{"formula": "HfO2(-111) (monoclinic, fluorinated, 18.3 F/nm²)", "case": "one impact of a neutral 50 eV Ar atom, incident at 75° from the normal, on a line that passes 1.62 Å from F 0.6 Å above the top and 1.93 Å from F 1.8 Å above the top, slab at 0 K, depths below the host's highest atom, negative above it", "xc": "r2SCAN molecular dynamics", "remark": "one trajectory, not a mean", "E_kin of the slab at 154.1 fs [eV]": 6.01, "E_kin of the slab at 237.7 fs [eV]": 4.80}
{"formula": "rearranged form of amorphous Si3N4 with NH2 and NH", "case": "one impact of a neutral 25 eV He atom, incident along the normal, aimed at a point 0.1 Å from the highest Si atom, on a line that passes 0.60 Å from H 0.7 Å above the top and 0.66 Å from N at the top, slab at 0 K, depths below the host's highest atom, negative above it", "xc": "r2SCAN molecular dynamics", "remark": "one trajectory, not a mean; a learned potential made the glass", "E_kin of the slab at 95.1 fs [eV]": 3.81, "E_kin of the slab at 256.8 fs [eV]": 4.15}
{"formula": "Cl/Si(100)-(2×1) (two Cl per dimer, one on each atom)", "case": "one impact of a neutral 25 eV Ne atom, incident along the normal, aimed at a point 0.1 Å from the highest Si atom, on a line that passes 0.75 Å from Cl 1.9 Å above the top and 0.10 Å from Si at the top, slab at 0 K, depths below the host's highest atom, negative above it", "xc": "r2SCAN molecular dynamics", "remark": "one trajectory, not a mean", "E_kin of the slab at 0.8 fs [eV]": 0.00, "E_kin of the slab at 5 fs [eV]": 0.00, "E_kin of the slab at 9.3 fs [eV]": 0.02, "E_kin of the slab at 13.9 fs [eV]": 0.96, "E_kin of the slab at 16.3 fs [eV]": 3.33, "E_kin of the slab at 20.5 fs [eV]": 9.70}